Simulation summary

CuAu-ordered InGaSb2 (space group P-4m2), +2.4% uniaxial strain along [100]
functional: GGA-PBEsol
min. optical phonon freq. at Γ (imag. as negative): 42.53 cm⁻¹

t-hafnium(IV) oxide, +3% [100] uniaxial strain
functional: optB88-vdW
min. optical phonon freq. at Γ (imag. as negative): -151.9 cm⁻¹

CoPdSi2 (space group #4), +2.4% [100] uniaxial strain
functional: DFT-LDA
V/N: 12.0 Å3/atom

As4Ba2Fe2OTi2 (space group #139)
functional: rev-vdW-DF2
remark: doubtful
DOS near E_F (about ±0.4 eV): 0.683 states/eV per atom

ordered Ge0.375Si0.625 (space group #38), -2% biaxial strain parallel to (100)
functional: HSE06@PBE
remark: doubtful: the step to a band edge, which was taken from another method's bands, may not hold here
theoretical E_g: 0.58 eV

Na3LiS4 (space group P-3m1), -1.2% biaxial strain in the (0001) plane
functional: GGA-PBE
remark: doubtful
directionally averaged hole effective mass (harmonic mean): 1.317 m₀

LaRhSn3 (space group #107)
functional: PET-OMat-S (machine-learned potential)
elastic stiffness c44: 12.25 GPa
Hill-averaged Poisson ratio: 0.370
isotropic aggregate V_P: 3.629 km/s
transverse sound velocity v_t of the polycrystalline aggregate: 1.646 km/s
Debye temperature Θ_D from the average sound velocity: 187.5 K

AsGa5InP5 (space group #156), +2% uniaxial deformation along [0001], cell otherwise fixed
functional: PET-MAD-S 1.6+D3(BJ) (machine-learned potential)
ΔE vs. the undeformed cell: 4.061 meV per atom
σ_uniaxial (tensile > 0): 3.022 GPa

ordered AgBr0.5I0.5 (space group #12), sheared by +1.2% between the [010] and [100] axes
functional: GGA-PBE
directionally averaged hole effective mass (harmonic mean): 0.548 m₀
ΔE vs. the undeformed cell: 0.111 meV per atom
τ: 0.110 GPa

BN (boron nitride), isolated sheet
functional: DFT-LDA
EA: 1.48 eV

WSTe (space group P-6m2), +2% uniaxial strain along [1-100]
functional: PBE+D3(BJ)
ΔE vs. the undeformed cell: 3.718 meV per atom
σ_uniaxial (tensile > 0): 3.088 GPa

ordered Ti0.5Hf0.5C (space group #156)
functional: GGA-PBEsol
DOS near E_F (about ±0.2 eV): 0.108 states/eV per atom

AgCoGeMn (space group #216)
functional: AM05
DOS near E_F (about ±0.2 eV): 0.815 states/eV per atom
Fermi-surface average of v_F: 3.456 10⁵ m/s
spin polarization near E_F: -27.97 %
largest single-site spin moment (m_max): 3.388 Bohr magnetons

CoCu3 (space group #47), +2% biaxial strain parallel to (001)
functional: GGA-PBEsol
V/N: 11.4 Å3/atom

SrCaNb2O6 (space group P4/mmm)
functional: MACE-MPA-0 (machine-learned potential)
min. optical phonon freq. at Γ (imag. as negative): -124.8 cm⁻¹

BrCdI, isolated sheet, under an in-plane biaxial strain of +0.8%
functional: GGA-PBEsol
min. optical phonon freq. at Γ (imag. as negative): 61.51 cm⁻¹

AlBP2 (space group #115)
functional: GGA-PBE
V/N: 16.0 Å3/atom

CMo3N5Nb3 (space group #99)
functional: AM05
theoretical E_g: 0.00 eV

PtTe2 (platinum ditelluride), isolated sheet, +2.25% uniaxial strain along the shortest lattice vector, other dimensions fixed
functional: GGA-PBEsol
remark: doubtful
electron effective mass m*: 0.19 m₀

Sb2S3 (diantimony trisulfide), isolated sheet
functional: r2SCAN meta-GGA
theoretical E_g: 1.56 eV

ordered Hf0.5Zr0.5SSe (space group #156), +2.4% biaxial strain parallel to (0001)
functional: GLLB-SC
electron effective mass m*: 0.71 m₀

InAl2Sb2As (space group P3m1)
functional: PET-OMat-S (machine-learned potential)
elastic stiffness c44: 24.65 GPa
Hill-averaged Poisson ratio: 0.271
hardness (Vickers, empirical estimate): 3.926 GPa
isotropic aggregate V_P: 4.277 km/s
transverse sound velocity v_t of the polycrystalline aggregate: 2.399 km/s
Debye temperature Θ_D from the average sound velocity: 256.2 K

B27 titanium monosilicide, -1.5% biaxial strain parallel to (001)
functional: GGA-PBE
V/N: 14.6 Å3/atom

ordered SnS0.75SeTe0.25 (space group #156)
functional: optB88-vdW
V/N: 26.4 Å3/atom